{"formula": "CuS₂Tm", "sg": "Pnma", "xc": "DFT (r2SCAN)", "effective hole mass parallel to b [m_e]": 0.75, "hole effective mass along the c axis [m_e]": 1.3, "a-axis hole effective mass [m_e]": 2.0}
{"formula": "CFGdO₃", "sg": "P6̄2m", "xc": "DFT (r2SCAN)", "hole effective mass along the c axis [m_e]": 0.89}
{"formula": "S₂TlY", "sg": "R3̄m", "xc": "r2SCAN+rVV10", "effective mass of holes in the a–b plane [m_e]": 0.60, "hole effective mass along the c axis [m_e]": 0.20}
{"formula": "CuLi₃O₃", "sg": "P4₂/mnm", "xc": "DFT (r2SCAN)", "effective mass of holes in the a–b plane [m_e]": 8.2, "hole effective mass along the c axis [m_e]": 14}
{"formula": "S₄SrY₂", "sg": "Cmcm", "xc": "r2SCAN+rVV10", "hole effective mass along the c axis [m_e]": 0.52, "effective hole mass parallel to b [m_e]": 2.1, "a-axis hole effective mass [m_e]": 3.1}
{"formula": "C9H16N3O2P", "sg": "P21", "xc": "r2SCAN+rVV10", "mh* (4° from a) [m_e]": 2.2, "effective hole mass parallel to b [m_e]": 6.9, "hole effective mass mh* at 4° from the (001) normal [m_e]": 19}
{"formula": "CsTl(SeO4)2", "sg": "R-3", "xc": "DFT (r2SCAN)", "effective mass of holes in the a–b plane [m_e]": 5.9, "hole effective mass along the c axis [m_e]": 4.8}
{"formula": "Br₄HgK₂", "sg": "Pbam", "xc": "r2SCAN+rVV10", "effective hole mass parallel to b [m_e]": 0.87, "a-axis hole effective mass [m_e]": 2.6, "hole effective mass along the c axis [m_e]": 2.7}
{"formula": "CuF₆NiZn", "sg": "P4₂nm", "xc": "r2SCAN+U", "hole effective mass along the c axis [m_e]": 47}
{"formula": "Na₃Te₆UY₂", "sg": "C2/m", "xc": "r2SCAN+rVV10", "effective hole mass parallel to b [m_e]": 25, "mh* (3° from a) [m_e]": 37}
{"formula": "AgCuF₆Fr₂", "sg": "I4/mmm", "xc": "DFT (r2SCAN)", "effective mass of holes in the a–b plane [m_e]": 1.5, "hole effective mass along the c axis [m_e]": 0.85}
{"formula": "C6H6CrN4S2", "sg": "P212121", "xc": "r2SCAN+rVV10", "hole effective mass along the c axis [m_e]": 26}
{"formula": "HgKO₉P₃", "sg": "P2₁2₁2₁", "xc": "DFT (r2SCAN)", "a-axis hole effective mass [m_e]": 4.3, "hole effective mass along the c axis [m_e]": 19, "effective hole mass parallel to b [m_e]": 31}
{"formula": "Sr3(BO3)2", "sg": "C2/m", "xc": "DFT (r2SCAN)", "effective hole mass parallel to b [m_e]": 1.1, "valence-band hole effective mass at an angle of 10° to the reciprocal axis a* [m_e]": 1.4, "hole effective mass at 10° from the c axis [m_e]": 13}
{"formula": "Ac₂CrFeO₆", "sg": "P4/mmm", "xc": "r2SCAN+U", "effective mass of holes in the a–b plane [m_e]": 2.8, "hole effective mass along the c axis [m_e]": 7.8}
{"formula": "Rb₂S₆Sc₂Zr", "sg": "C2/m", "xc": "r2SCAN+rVV10", "a-axis hole effective mass [m_e]": 0.45, "effective hole mass parallel to b [m_e]": 0.49, "hole effective mass perpendicular to the ab plane [m_e]": 27}
{"formula": "Cu₃Se₂Te₂V", "sg": "Cmm2", "xc": "DFT (r2SCAN)", "a-axis hole effective mass [m_e]": 0.42, "hole effective mass along the c axis [m_e]": 0.49, "effective hole mass parallel to b [m_e]": 0.82}
{"formula": "As₂CaCs₂Zn", "sg": "Ibam", "xc": "r2SCAN+rVV10", "a-axis hole effective mass [m_e]": 0.64, "hole effective mass along the c axis [m_e]": 2.3, "effective hole mass parallel to b [m_e]": 20}
{"formula": "BiBr₂LaO₂", "sg": "P4mm", "xc": "r2SCAN+rVV10", "effective mass of holes in the a–b plane [m_e]": 1.4, "hole effective mass along the c axis [m_e]": 3.5}
{"formula": "Au₂KS₄Sb", "sg": "I222", "xc": "r2SCAN+rVV10", "effective hole mass parallel to b [m_e]": 0.39, "hole effective mass along the c axis [m_e]": 0.65, "a-axis hole effective mass [m_e]": 1.8}
{"formula": "Ba₄O₁₂Ti₃Zr", "sg": "R3̄m", "xc": "DFT (r2SCAN)", "effective mass of holes in the a–b plane [m_e]": 2.6, "hole effective mass along the c axis [m_e]": 9.5}
{"formula": "KNaNbOF5", "sg": "P4/nmm", "xc": "DFT (r2SCAN)", "hole effective mass along the c axis [m_e]": 5.1}
{"formula": "Be2GeCl6", "sg": "C2/c", "xc": "DFT (r2SCAN)", "valence-band hole effective mass at an angle of 10° to the reciprocal axis a* [m_e]": 1.0, "effective hole mass parallel to b [m_e]": 2.9, "hole effective mass at 10° from the c axis [m_e]": 5.8}
{"formula": "CdGa₂S₃Se", "sg": "P1", "xc": "DFT (r2SCAN)", "hole effective mass at 19° from the c axis [m_e]": 0.50, "hole effective mass mh* at 15° from [010] [m_e]": 1.7, "valence-band hole effective mass at an angle of 19° to the reciprocal axis a* [m_e]": 5.5}
{"formula": "EuFrMo₂O₈", "sg": "P3̄m1", "xc": "r2SCAN+U", "effective mass of holes in the a–b plane [m_e]": 16}
{"formula": "LiSrTeBr", "sg": "R-3m", "xc": "r2SCAN+rVV10", "effective mass of holes in the a–b plane [m_e]": 0.98}
{"formula": "AcAlGaH", "sg": "P3m1", "xc": "DFT (r2SCAN)", "effective mass of holes in the a–b plane [m_e]": 0.12, "hole effective mass along the c axis [m_e]": 0.48}
{"formula": "Be₂BiBr₈Cs", "sg": "R3̄", "xc": "r2SCAN+rVV10", "effective mass of holes in the a–b plane [m_e]": 6.5, "hole effective mass along the c axis [m_e]": 4.5}
{"formula": "Cr₂KO₈Tl₃", "sg": "P3̄m1", "xc": "DFT (r2SCAN)", "effective mass of holes in the a–b plane [m_e]": 2.3, "hole effective mass along the c axis [m_e]": 1.1}
{"formula": "KNa3(SeO3)2", "sg": "P-3", "xc": "DFT (r2SCAN)", "effective mass of holes in the a–b plane [m_e]": 5.8, "hole effective mass along the c axis [m_e]": 4.4}
{"formula": "CdI₃Tl", "sg": "Pnma", "xc": "r2SCAN+rVV10", "effective hole mass parallel to b [m_e]": 0.58, "a-axis hole effective mass [m_e]": 1.0, "hole effective mass along the c axis [m_e]": 3.1}
{"formula": "Br₄InRbZn", "sg": "P2₁/m", "xc": "r2SCAN+rVV10", "effective hole mass parallel to b [m_e]": 1.1, "hole effective mass mh* at 4° from the (001) normal [m_e]": 1.4, "mh* (4° from a) [m_e]": 3.5}